Simulation summary

r2SCAN+rVV10 shifted to the HSE06 gap gives C14H14ClNO6 (P-1, no. 2) a refractive index at long wavelengths of 1.77, an electronic permittivity of 3.14, a refractive index at 589 nm of 1.83, a birefringence at long wavelengths of 0.427, a birefringence at 589 nm of 0.512 and a Abbe number of 17.
DFT (r2SCAN) predicts that Ca2BaGe4 (Immm, no. 71) has an elastic constant (C11) of 99.6 GPa, an elastic constant (C12) of 26.8 GPa, an elastic constant (C13) of 24.5 GPa, an elastic constant (C22) of 94.5 GPa, an elastic constant (C23) of 29.3 GPa and an elastic constant (C33) of 66.6 GPa.
r2SCAN+U predicts that Rh2CoTeO8 (Cmmm, no. 65) has a states at the Fermi level of 0.050 per eV per atom.
DFT (r2SCAN) gives YNaP4O12 (P21/c, no. 14) a volume of 12.6 Å³/atom.
DFT (r2SCAN) gives CaRu2Sb3 (Cmcm) a plasma frequency of 2.99 eV, a rms Fermi velocity of 3.85 ×10⁵ m/s, a resistivity times mean free path of 24.4 ×10⁻¹⁶ Ω m², a lowest plasma frequency of 1.90 eV, a highest plasma frequency of 3.63 eV and a resistivity times mean free path along best axis of 18.1 ×10⁻¹⁶ Ω m².
r2SCAN+rVV10 predicts that C9H11NO3S (P21/m, no. 11) has a formation energy of -0.26 eV/atom.
DFT (r2SCAN) gives Zn17AgY (R3m, no. 160) a reflectance (450 nm) of 72 %, a reflectance (550 nm) of 69 %, a reflectance (633 nm) of 67 % and a reflectance (650 nm) of 68 %.
DFT (r2SCAN) gives AlInY (P-6m2, no. 187) a field gradient Vzz (Al) of 1.04 ×10²¹ V/m², a field gradient's asymmetry (Al) of 0.00, a quadrupole coupling size (Al) of 3.68 MHz and a highest NQR line (Al) of 1.10 MHz.
DFT (r2SCAN) gives Ag2Sc3La (P4/mmm, no. 123) a width of hyperbolic range of 0.00 eV and a mean interband ε2 from 800 to 2500 nm of 36.
r2SCAN+rVV10 predicts that TiFrSe2 (C2/c, no. 15) has an energy above hull of 0.0 meV/atom, a density of 5.00 g/cm³ and a formation energy with spin-orbit coupling of -1.438 eV/atom.
DFT (r2SCAN) gives BiPd4Mg2Sb (R-3m, no. 166) an electrons per atom (filled shells, Pd 4d) of 9.5, a band centre from the Fermi level (filled shells, Pd 4d) of -3.21 eV, an electrons per atom (filled shells, Bi 6s) of 1.8, a band centre from the Fermi level (filled shells, Bi 6s) of -11.33 eV, an electrons per atom (filled shells, Bi 6p) of 3.7 and a band centre from the Fermi level (filled shells, Bi 6p) of -3.87 eV.
r2SCAN+rVV10 gives C10H11ClCuN4O (P-1, no. 2) a mean electron effective mass of 42.00 m_e.